Simulation summary

Within AM05, the neutral Y self-interstitial ($\mathrm{Y_{i}}$) in Y$_{4}$AsSe$_{3}$ (space group #221) (32-atom supercell) is found to have a density of states within about 0.4 eV of the Fermi energy of 0.469 states/eV per atom.

The (11-20) surface of BaRhAg2In4 (space group R-3m) (6.9 Å film) was studied in HSE06 hybrid DFT, where its density of states within about 0.2 eV of the Fermi energy equals 0.407 states/eV per atom.

Y$_{2}$RhAl$_{4}$Ge$_{2}$(100) surface (space group #139) (8.3-Å-thick slab) was studied in r²SCAN+SOC (remark: doubtful: it includes the strain energy of another functional's geometry), where its specific surface energy equals 1.39 J/m².

CaZnO2 (space group P3121) was studied in DFT (PBEsol) (remark: doubtful), where its directionally averaged hole effective mass (harmonic mean) equals 3.494 mₑ.

In$_{6}$N$_{2}$AsPSb$_{2}$ (space group #8) was studied in PET-OMAD-S (machine-learned potential), where its bulk modulus B equals 59 GPa.

Within DFT (PBEsol), a neutral Sn vacancy defect ($\mathrm{Vac_{Sn}}$) in Ag$_{3}$CuCo$_{2}$Sn$_{2}$ (space group #166) (32-atom supercell) is found to have an avg. 1NN radial relaxation around the defect (+ outward, − inward) of -0.082 angstrom and a max. displacement of host atoms of 0.407 angstrom.

gold(0001) surface (space group #166) (7.1-Å-thick slab) was studied in rev-vdW-DF2 (remark: doubtful), where its vacuum work function equals 5.54 eV. Experimentally, Au (phase not stated) has a work function of 5.1 eV (clean surface in vacuum).

Within r2SCAN meta-GGA, marcasite-type platinum dibismuthide(010) surface (10.2-Å-thick slab) is found to have a vacuum work function of 4.23 eV.

Within optPBE-vdW, a Ta dopant on a Ge site ($\mathrm{Ta_{Ge}}$) (7-fold site) in Pt$_{3}$Ge$_{2}$ (space group #63) (1 out of 12) is found to have a density of states within about 0.4 eV of the Fermi energy of 0.382 states/eV per atom.

Within PET-MAD-S 1.6 (machine-learned potential), SrAg$_{5}$Al$_{7}$ (space group #44) is found to have a bulk modulus B of 81 GPa.

Within EAM (force field), AuCu(110) surface (space group #221) (4.3-Å-thick slab) is found to have a specific surface energy of 1.35 J/m².

Within DFT (PBEsol), a Cd dopant on a Pd site ($\mathrm{Cd_{Pd}}$) in MgPd$_{3}$Au$_{3}$ (space group #176) (1 out of 12) is found to have a substitutional energy of -0.13 eV.

ordered Ga$_{0.25}$Al$_{0.75}$P$_{0.5}$As$_{0.5}$ (space group #38) was studied in PBEsol+D3, where its G$_{VRH}$ equals 42.85 GPa, its Hill Young's modulus E$_{H}$ equals 109.5 GPa, its Poisson's ratio (Hill) equals 0.278, its H$_{V}$ (empirical estimate) equals 6.471 GPa, its v$_{L}$ (polycrystal) equals 6.292 km s⁻¹ and its polycrystalline shear wave velocity equals 3.491 km s⁻¹.

Pd$_{3}$Te$_{4}$(10$\bar{1}$1) surface (space group #166) (10.5-Å-thick slab) was studied in r2SCAN meta-GGA, where its density of states within about 0.2 eV of the Fermi energy equals 0.559 states/eV per atom.

Within DFT-LDA, CaYAgCu (space group #216) is found to have a density of states within about 0.4 eV of the Fermi energy of 0.712 states/eV per atom.

Within HSE12, Ca$_{2}$PbBr$_{6}$(10$\bar{1}$1) surface (space group #162) (9.0-Å-thick slab) is found to have a calculated lowest direct band-gap energy E$_{dir}$ of 4.868 eV.